First-principles data

one-shot HSE06 on r2SCAN+rVV10 orbitals and geometries gives a free-standing (112) slab of tetragonal (P42/nmc) Hf0.5Zr0.5O2 with 8 cation layers (indexed with a = 3.6 Å, b = 3.6 Å, c = 5.2 Å, Hf and Zr on alternating planes, each surface with 1 added O in peroxide form per 37 Å²) (remark: this method missed its lab check; the k-mesh can miss a band edge) an ionisation energy (from the bulk band edge, mean of both faces) of 8.30 eV.